DFT results

MACE-MPA-0 (machine-learned potential) predicts that Ni2CuAl4 in R-3m, no. 166 has a ΔHf of -0.3 eV per atom. rVV10 gives Ti8Rh in I4/mmm, no. 139 a ΔHf of -0.1 eV per atom. GGA-PBEsol gives Mg2Ge2As3P in C2, no. 5 a ΔHf of -0.2 eV per atom. PET-OMat-S (machine-learned potential) predicts that Mg4N2Se in Cmcm has a ΔHf of -0.8 eV per atom. r²SCAN gives Y2Mn3FeSi4 in P-4m2 (remark: doubtful: it includes the strain energy of another functional's geometry) a ΔHf of -0.6 eV per atom. MACE-MPA-0 (machine-learned potential) predicts that Co2AuAl4 in Imm2, no. 44 (remark: doubtful: it relaxed to a cell whose proportions differ from the given one's by over 8%) has a ΔHf of -0.3 eV per atom. vdW-DF2 gives Pb2BeZnSe4 in Pmmm, no. 47 a ΔHf of -0.3 eV per atom. r2SCAN-L gives Ru2RhNi2Co5 in R-3m, no. 166 (remark: doubtful: it includes the strain energy of another functional's geometry) a ΔHf of 0.2 eV per atom. PET-OMat-S (machine-learned potential) gives CsCl-type TiIr a ΔHf of -0.8 eV per atom. mBEEF gives ScAu2Zn in Fm-3m, no. 225 a ΔHf of -0.7 eV per atom. r2SCAN+D3(BJ) gives C18H15IF3NO in P1, no. 1 a ΔHf of -0.3 eV per atom. r²SCAN gives HfZrAg8 in C2/m a ΔHf of 0.0 eV per atom. GGA-PBEsol predicts that Zr5CrN6 in C2/m, no. 12 (remark: not the ground state) has a ΔHf of -1.6 eV per atom. MS2 gives MoNi9Bi2 in P4/mmm, no. 123 (remark: doubtful: it includes the strain energy of another functional's geometry) a ΔHf of 0.1 eV per atom. revTPSS gives YB2C2 in P4/mbm, no. 127 (remark: doubtful: it includes the strain energy of another functional's geometry) a ΔHf of -0.6 eV per atom. GGA-PBEsol predicts that Ag2AlSbSe4 in Cmme has a ΔHf of -0.3 eV per atom.